Calculations on a sheet of CdZnBr4 (C2/m) (2 layers) with HSE06@PBE yield an ionisation energy of 7.8 eV.

Calculations on a neutral Al vacancy (V$_{Al}$) (site 2 of 2) in trigonal AlGa$_2$N$_3$ (P3m1) (pure-element reservoirs, 48-atom supercell) with GGA-PBEsol (remark: doubtful) yield a defect formation energy of 9.2 eV.

With r2SCAN+SOC, we obtain for a neutral native As interstitial (As$_{i}$) in tetragonal As$_3$RbZn$_4$ (P4/mmm) (pure-element reservoirs, 32-atom supercell) (remark: doubtful: it includes the strain energy of another functional's geometry) a defect formation energy of 1.9 eV.

With MACE-MPA-0 (machine-learned potential), we obtain for a Cl substitutional on O (Cl$_{O}$) (site 2 of 3) in trigonal Al$_2$InO$_6$Sc (P$\bar{3}$m1) (site fraction 1/24) a substitution energy of 4.2 eV.